DFT results

## N2 Sc1 Y1 (C2/m, monoclinic), (010) surface plane, thickness t = 5.0 Å
GGA-PBEsol results
remark: doubtful
work function: 3.06 eV

## Ni4 Sn6 Y1 (I-42m, tetragonal), (001) surface plane, thickness t = 9.3 Å
r2SCAN+rVV10 results
work function: 4.66 eV

## Ga4 Mn5 V1 (P4/mmm, tetragonal), (101) surface plane, thickness t = 11.1 Å
r²SCAN results
remark: doubtful
work function: 4.08 eV

## Ag2 Ba4 N1 (P21/m, monoclinic), (010) surface plane, thickness t = 3.8 Å
HSE results
remark: doubtful: the cells may differ in a second way, such as a distortion that only some of them made, so their differences needn't come from the stated change
work function: 2.33 eV

## Au1 Cu1 In1 Y1 (F-43m, cubic), (110) surface plane, thickness t = 4.8 Å
GGA-PBEsol results
work function: 3.75 eV

## Au1 Bi1 In1 (P63mc, hexagonal), (10-10) surface plane, thickness t = 7.8 Å
LDA results
remark: doubtful
work function: 4.20 eV

## Ag2 Cu1 In4 (C2/m, monoclinic), (001) surface plane, thickness t = 5.4 Å
HSE12s results
work function: 4.19 eV

## Au3 Pd4, (001)-oriented slab, approximately 10 Å thick, {110} in cubic notation, with silver replacing the outermost palladium
HSE results
work function: 4.03 eV